Computed values

| compound | space group | case | functional | remark | result |
|---|---|---|---|---|---|
| baddeleyite-type HfO$_2$ | - | N interstitial neighboring substitutional Ti on the Hf site, net spin 0 μB at charge +1 and 1 μB at charge 0, in a metastable form at charge 0 | DD-r²SCAN | one charge is never the lowest (negative U) | mass-weighted displacement ΔQ between charge states +1 and 0 1.69 amu^½ Å; largest atomic displacement between the +1 and 0 charge states 0.13 Å |
| hexagonal La$_2$O$_3$ | P$\bar{3}$m1, trigonal | substitutional N on the O site, net spin 0 μB at charge +7 and 1 μB at charge +6, in a metastable form at charge +6 | DFT-HSE06 | it has rearranged away from the named sites; one charge is never the lowest (negative U); an unsure charge correction | mass-weighted displacement ΔQ between charge states +7 and +6 5.99 amu^½ Å; largest atomic displacement between the +7 and +6 charge states 0.31 Å |
| interstitial hydrogen near the interface between amorphous La$_2$O$_3$ and the underlying amorphous HfO$_2$ | - | 5.2 Å into the amorphous HfO2 from interface 1, bonded to 1 O at charge +1, bonded to 3 Hf at charge -1 | DFT-HSE06 | one site in one model; this method missed its lab check; includes rebonding | mass-weighted displacement ΔQ between charge states +1 and -1 20.1 amu^½ Å |
| 4H-SiC | P6$_3$mc, hexagonal | H interstitial neighboring substitutional O on the C site, on the quasi-cubic site of C, net spin 1 μB at charge 0 and 0 μB at charge -1, in a metastable form at charge 0 | DFT-r2SCAN | one charge would lose its carrier to a band | mass-weighted displacement ΔQ between charge states 0 and -1 5.32 amu^½ Å; largest atomic displacement between the 0 and -1 charge states 0.91 Å |
| rutile GeO$_2$ | P4$_2$/mnm, tetragonal | substitutional Ta on the Ge site, net spin 0 μB at charge +1 and 1 μB at charge 0 | DFT-r2SCAN | one charge would lose its carrier to a band | mass-weighted displacement ΔQ between charge states +1 and 0 0.98 amu^½ Å; largest atomic displacement between the +1 and 0 charge states 0.06 Å |
| sapphire (Al$_2$O$_3$) | - | substitutional Tc on the Al site, net spin 1 μB at charge -1 and 0 μB at charge -2 | DFT-HSE06 | - | mass-weighted displacement ΔQ between charge states -1 and -2 1.52 amu^½ Å; largest atomic displacement between the -1 and -2 charge states 0.10 Å |
| Si2N2O | Cmc21 | O on N's site, net spin 1 μB at charge 0 and 0 μB at charge -1, in a metastable form at charge -1 | HISS | one charge is never the lowest (negative U) | mass-weighted displacement ΔQ between charge states 0 and -1 2.04 amu^½ Å; largest atomic displacement between the 0 and -1 charge states 0.32 Å |
| monoclinic Ga$_2$O$_3$ | - | substitutional Se on the O site, on the O site with 3 Ga neighbours at a mean 1.91 Å, net spin 1 μB at charge +3 and 0 μB at charge +2 | DD-r²SCAN | one charge is never the lowest (negative U) | mass-weighted displacement ΔQ between charge states +3 and +2 3.39 amu^½ Å; largest atomic displacement between the +3 and +2 charge states 0.21 Å |
| wurtzite GaN | P63mc | vacancy of Ga next to interstitial F, net spin 1 μB at charge +1 and 2 μB at charge 0 | DFT-r2SCAN | the spin is unsure; may be a broken-symmetry spin state; the same atoms are lower as another defect | mass-weighted displacement ΔQ between charge states +1 and 0 1.28 amu^½ Å; largest atomic displacement between the +1 and 0 charge states 0.08 Å |
| rutile TiO2 | P42/mnm | Hg on Ti's site, net spin 0 μB at charge 0 and 1 μB at charge -1, in a metastable form at charge 0 | DD-r²SCAN | one charge is never the lowest (negative U); depends on the cell's size | mass-weighted displacement ΔQ between charge states 0 and -1 1.51 amu^½ Å; largest atomic displacement between the 0 and -1 charge states 0.13 Å |
| O vacancy near the SiO$_2$/Si(001) interface (model 3) | - | 0.4 Å into the amorphous SiO2 from interface 1, at a site bonded to 2 Si | DFT-HSE06 | one site in one model; one charge is only metastable; this method missed its lab check; includes rebonding | mass-weighted displacement ΔQ between charge states +2 and 0 10.6 amu^½ Å |
| HfZrO$_4$ | Pc, monoclinic | O vacancy defect neighboring substitutional Mg on the Hf site, on the O site with 2 Hf + 1 Zr neighbours at a mean 2.11 Å, net spin 1 μB at charge +1 and 0 μB at charge 0 | DD-r²SCAN | one charge is never the lowest (negative U) | mass-weighted displacement ΔQ between charge states +1 and 0 2.78 amu^½ Å; largest atomic displacement between the +1 and 0 charge states 0.18 Å |
| AlN | - | substitutional Os on the Al site, net spin 2 μB at charge -1 and 3 μB at charge -2 | DFT-HSE06 | - | mass-weighted displacement ΔQ between charge states -1 and -2 9.17 amu^½ Å; largest atomic displacement between the -1 and -2 charge states 0.61 Å |
| Si | - | Se on a lattice site neighboring Pt on a lattice site, net spin 1 μB at charge +1 and 2 μB at charge 0 | DD-r²SCAN | the spin is unsure | mass-weighted displacement ΔQ between charge states +1 and 0 1.56 amu^½ Å; largest atomic displacement between the +1 and 0 charge states 0.09 Å |
| interstitial oxygen near the interface between amorphous SiO$_2$ and the underlying amorphous InGaZnO$_4$ | - | 1.2 Å into the amorphous InGaZnO4 from interface 1, bonded to 1 In + 1 O at charge +2, bonded to 2 Ga + 1 In at charge -2 | DFT-HSE06 | one site in one model; the glass itself may hold the carrier; the defect moves or rebonds away from this site; not converged with the cell's size; this method missed its lab check; includes rebonding | mass-weighted displacement ΔQ between charge states 0 and -2 22.3 amu^½ Å |
| zinc-blende BN | - | substitutional Cr on the B site, net spin 2 μB at charge +1 and 3 μB at charge 0 | DFT-r2SCAN | - | mass-weighted displacement ΔQ between charge states +1 and 0 1.04 amu^½ Å; largest atomic displacement between the +1 and 0 charge states 0.11 Å |
| cubic Y$_2$O$_3$ | Ia$\bar{3}$, cubic | substitutional Sb on the Y site, on the Y site with 6 O neighbours at a mean 2.28 Å, net spin 0 μB at charge +2 and 1 μB at charge +1 | DFT-HSE06 | one charge is never the lowest (negative U) | mass-weighted displacement ΔQ between charge states +2 and +1 1.99 amu^½ Å; largest atomic displacement between the +2 and +1 charge states 0.22 Å |
| low quartz (SiO$_2$) | - | O vacancy defect neighboring substitutional Al on the Si site, net spin 1 μB at charge 0 and 0 μB at charge -1 | DD-r²SCAN | one charge is never the lowest (negative U) | mass-weighted displacement ΔQ between charge states 0 and -1 3.03 amu^½ Å; largest atomic displacement between the 0 and -1 charge states 0.41 Å |
| bixbyite In2O3 | Ia-3 | Ag on In's site, on the In site with 6 O neighbours at a mean 2.18 Å, net spin 0 μB at charge +2 and 1 μB at charge +1 | HISS | - | mass-weighted displacement ΔQ between charge states +2 and +1 2.07 amu^½ Å; largest atomic displacement between the +2 and +1 charge states 0.24 Å |
| GaAs | - | As vacancy defect neighboring substitutional Zn on the Ga site, net spin 1 μB at charge -1 and 0 μB at charge -2 | DD-r²SCAN | one charge is never the lowest (negative U) | mass-weighted displacement ΔQ between charge states -1 and -2 8.62 amu^½ Å; largest atomic displacement between the -1 and -2 charge states 0.77 Å |
| zinc-blende ZnS | - | S vacancy defect, net spin 0 μB at charge 0 and 1 μB at charge -1 | DFT-HSE06 | - | mass-weighted displacement ΔQ between charge states 0 and -1 5.73 amu^½ Å; largest atomic displacement between the 0 and -1 charge states 0.30 Å |
| cubic Sc$_2$O$_3$ | - | H interstitial, net spin 1 μB at charge 0 and 0 μB at charge -1 | DD-r²SCAN | one charge is never the lowest (negative U) | mass-weighted displacement ΔQ between charge states 0 and -1 2.44 amu^½ Å; largest atomic displacement between the 0 and -1 charge states 0.16 Å |
| interstitial O near the interface of amorphous ZrO2 on amorphous Al2O3 | - | 2.7 Å into the amorphous ZrO2 from interface 1, bonded to 1 Al + 1 O at charge +2, bonded to 3 Al at charge -2 | DFT-HSE06 | one site in one model; a metastable level; includes a wider rearrangement of the stack; the defect moves or rebonds away from this site; not converged with the cell's size; its depth differs with its charge; this method missed its lab check; includes rebonding | mass-weighted displacement ΔQ between charge states 0 and -1 29.0 amu^½ Å |
| interstitial Ge near the interface of HfO2/SiO2 on Si0.75Ge0.25(001) strained to Si | - | 1.4 Å into the amorphous SiO2 from interface 4, the lower (001) face of Si0.75Ge0.25 against SiO2, bonded to 3 O at charge +2, bonded to 1 H + 1 O + 2 Si at charge 0 | DFT-HSE06 | one site in one model; one charge is only metastable; the defect moves or rebonds away from this site; not converged with the cell's size; this method missed its lab check; includes rebonding | mass-weighted displacement ΔQ between charge states +2 and 0 51.3 amu^½ Å |